4H-silicon carbide, C self-interstitial paired with F at an interstitial site (C_i–F_i), 4H polytype, charge -2, spin 1/2, about Cs symmetry, nucleus: C with 4 Si at 1.86 to 1.95 Å, 2.74 Å from the atom with the most spin, mean of 2 alike by r2SCAN on HSE06 geometries (remark: in a test radical the isotropic part was over 25% off the all-electron value) => carbon-13 contact hyperfine coupling 12.3 MHz, ¹³C anisotropic hyperfine parameter b (A∥ = a + 2b) 1.54 MHz